Computed values

According to transition-state theory on CCSD(T)//PBE0-D3(BJ) with Lindemann falloff, the gas-phase reaction Ru(CH2CHCH2)2(cod) → Ru(cyclo[CH2CH2CHCHCH2CHCHCH])(CH2CHCH2) + CH3CHCH2 (cod: 1,5-cyclooctadiene) (remark: the same calculation in ωB97M-V missed its lab check on main-group rates) has a lg(k/s⁻¹) at 300 °C in 100 Pa of N2 of -10.5.
At the scalar-relativistic PBE0 level, a two-atom system of uncharged Na and Ca in free space (most stable electronic state found within the spin-unrestricted approach) (remark: unlike r2SCAN's) shows a net number of unpaired spins at a separation of 0.45 Å of 3.
At the ωB97M-V//ωB97X-D3(BJ) level, gaseous CBrI2 (name: bromodiiodomethyl radical) shows a change in cation energy upon geometry optimization from the neutral structure of -0.13 eV and a ΔE for anion relaxation from the neutral equilibrium structure of -1.04 eV.
At the ωB97M-V//ωB97X-D3(BJ) level, gaseous YBr (name: yttrium monobromide) shows a spin multiplicity of the ground state of 1.
At the LDA on r2SCAN+rVV10 geometries level, substitutional Y on the Hf site with a paired O vacancy at the 180° domain boundary on the (010) plane in polar Pca2₁ Hf0.5Zr0.5O2 (cation layers stacked alternately along c, same tetragonal pattern and aligned polar layers across the wall, defect (q = +1) on nonpolar parent sites (0, 0, 0) and (-0.25, -0.25, 0.25), O site of coordination number 3, one defect for every 53 Å² of wall) (remark: not checked against measurements; uncorrected for its images' field, which can attract the wall) shows a defect energy offset between the two domains, magnitude of 0.053 eV.
According to PBEsol on HSE06 geometries, Al-site P in alpha-alumina (R-3c) (q = -1, S = 1/2, approximately C3 symmetry) has a N↑ − N↓ summed over all Al atoms of 0.03 electrons, a N↑ − N↓ summed over all O atoms of 0.33 electrons and a N↑ − N↓ summed over all P atoms of 0.64 electrons.
According to B3LYP-D4/C-PCM with no outer waters, [CrCl6]³⁻(aq) (octahedral, S = 3/2) has a vibrational zero-point energy of 15.8 kJ mol⁻¹, a harmonic vibrational frequency for symmetric stretching of the bonds to chromium of 249 cm-1 and a Cr coordination number of 6.
At the HSE06 on r2SCAN+rVV10 geometries level, the (11-20) 180° domain wall in wurtzite AlP ((11-20) armchair IDB, εxx = εyy = -3% with z ∥ c) (remark: not checked against measurements; small changes of the gap are unreliable) shows a theoretical band-gap energy (of a single domain, on the supercell's k-mesh) of 2.5 eV, a theoretical band-gap energy (with the walls, on the supercell's k-mesh) of 2.6 eV, a VBM shift relative to a single domain of -0.04 eV and a conduction band edge energy referenced to the single-domain conduction band edge of 0.04 eV.
At the rev-vdW-DF2 level, the band of the symmetric C-H stretch of CH3 bonded to N (2 modes per cell) at the reacting site after the step O-H* + O-Hf(NEtMe)3* → (O)2Hf(NEtMe)2* + HNEtMe (earlier: Hf(NEtMe)4 binds at O-H and loses NEtMe as HNEtMe) on a-SiO2 (4.1 OH/nm²) (simulation cell of 1.5 nm²) (remark: such values missed their lab check in r2SCAN+rVV10; one small patch, and a learned potential made the glass; the product may have lower forms) shows an intensity-weighted centroid of the harmonic frequencies of 2884 cm-1.
According to r2SCAN, a Ga atom (bonded to 5 O; to 4 O without the defect; 3.54 Å from the defect) at an O vacancy (charge +2; the missing O was bonded to 2 In and 2 Ga; nearest metals In at 2.2 Å, Ga at 2.2 Å, Ga at 2.3 Å, In at 2.4 Å and In at 3.0 Å) in amorphous indium gallium zinc oxide with an atomic ratio of In:Ga:Zn = 3:2:1 (remark: not checked against measurements; a learned potential made the glass; includes a lasting rearrangement of the glass; without the cell's charged background, about 0.2 eV higher per unit of positive charge; with the core hole its sign may differ) has a Ga 1s binding energy shift in the initial-state approximation, relative to the Ga mean in the pristine film of -0.10 eV and a ΔEB(Ga 1s, initial state) with respect to the same site in the defect-free cell of -0.16 eV.
At the rev-vdW-DF2//r2SCAN+rVV10 level, the reaction Ru(acac)2(CO)2 → Ru(acac)(CO)2* + acac* (Ru(acac)2(CO)2 = bis(acetylacetonato)dicarbonylruthenium) on bare (110) face of tungsten (supercell area of 1.48 nm²) (remark: r2SCAN+rVV10 missed its lab check on barriers; crowded by its periodic images; the adsorbed molecule has a nearly broken bond; the saddle covers only part of the step) shows an activation barrier from the adsorbed state of -0.02 eV.
According to r2SCAN+rVV10, the reaction Ta-O + NH3 → Ta-NH2 + H-O of one molecule with one Ta-O bond in amorphous phase of Ta2O5 (representative scissile bond of 2.02 Å, attacked Ta center 6-fold coordinated by O, departing O 2-fold by Ta with a bond angle of 167°) (remark: this method missed its lab check on reaction energies; a learned potential made the glass; other bonds change too; the search is unsure in glasses with a metal; the attacked bond doesn't fully break) has a free energy change of the reaction at 25 °C with every gaseous species at 1 bar of 1.32 eV, a free energy change of the reaction at 400 °C with every gaseous species at 1 bar of 1.97 eV and a free energy change of the reaction at 900 °C with every gaseous species at 1 bar of 2.78 eV.
At the rev-vdW-DF2 level, the reaction SiCl2OH* → SiCl2* + OH* on Mo/Si-terminated tetragonal MoSi2(110) (remark: not checked against measurements) shows a ΔE_rxn (species adsorbed separately) of 0.55 eV.
According to r2SCAN ΔSCF on HSE06 geometries, a Si atom (bonded to 4 O at 1.61 to 1.63 Å; 4.4 Å into the amorphous SiO2 from the interface) in a stack of SiO2/Si(110) stack (structure 2) (remark: atoms' shifts narrowly missed their lab check; one small model of the interface; the frozen core made Si's shifts 12% too large in test molecules; includes this model's interface dipole) has a Si 2p core-level shift with respect to the mean binding energy in the silicon interior of 4.29 eV.
At the r2SCAN+rVV10 level, tetragonal (P42/nmc) HfO2 with N on 1.56% of the anion sites and F on 1.56% of the anion sites (no applied stress or strain, modeled with a Hf32O62NF cell) shows an average effective coordination number of Hf of 6.6, an average bond distance of Hf to its bonded neighbors of 2.138 Å, an average effective coordination number of O of 3.3, an average bond distance of O to its bonded neighbors of 2.137 Å, an average effective coordination number of F of 2.8 and an average bond distance of F to its bonded neighbors of 2.194 Å.
According to transition-state theory on rev-vdW-DF2//r2SCAN+rVV10, tetrakis(dimethylamido)hafnium adsorbed on a full inhibitor layer of butanethiol (bound by BuSH + OH* → C4H9S* + H2O; 5.7 per nm²), less one molecule per cell, on native oxide of Co metal (wurtzite CoO(0001) model, 5.7 bridging OH groups per nm²) (1.40 nm² supercell, gas pressure 10 Pa) (remark: not checked against measurements; this method nearly closes the oxide's gap; with estimated vibrations) has a lg θeq for molecular adsorption at 250 °C, with no reactions considered of -11.6.